First-principles data

Ti8Si7Ge [C2/m], Sn substituting for Si (site 2 of 5), 1 in 14 / LDA (remark: doubtful: it includes the strain energy of another functional's geometry) / substitution energy 1.05 eV
InGaAs2 [P3m1], Zn_{In} (site 1 of 2), site fraction 1/8 / r²SCAN+D3(BJ) / substitution energy 0.38 eV
PdPtTe2 [R3m], Bi substituting for Te (next to 3 Pd), 1 in 14 / PBE+D3(BJ) / substitution energy 0.29 eV
TiSiO4 [F-43m], Sb substituting for Si, 1 in 4 / r2SCAN (remark: doubtful: it includes the strain energy of another functional's geometry) / substitution energy 6.41 eV
Ga2Al4PAs5 [P3m1], Te substituting for As (site 5 of 5), 1 in 15 / PBEsol (remark: doubtful: it includes the strain energy of another functional's geometry) / substitution energy 0.97 eV
Li2Si [R-3m], In substituting for Si, 1 in 8 / PBEsol / substitution energy 0.36 eV
SnSiO4 [Cmmm], In_{Sn}, site fraction 1/4 / vdW-DF-cx (remark: doubtful: it includes the strain energy of another functional's geometry) / substitution energy 1.58 eV
YScAl4N6 [Cm], C substituting for N (next to 3 Al and 1 Sc), 1 in 18 / r2SCAN / substitution energy 4.49 eV
TiPBr [P3m1], Si_{P}, site fraction 1/9 / rVV10 / substitution energy 2.31 eV
rhombohedral Sb2Te3 [R-3m], P substituting for Te (6-fold site), 1 in 21 / PBE+D3(BJ) / substitution energy 0.88 eV
GeSb2Te4 [R3m], Al substituting for Ge, 1 in 4 / SCAN (remark: doubtful: it includes the strain energy of another functional's geometry) / substitution energy -0.39 eV
Ga4TeSe3 [P3m1], Br substituting for Se (site 2 of 3), 1 in 12 / PET-OMAD-S+D3(BJ) (machine-learned potential) / substitution energy 0.45 eV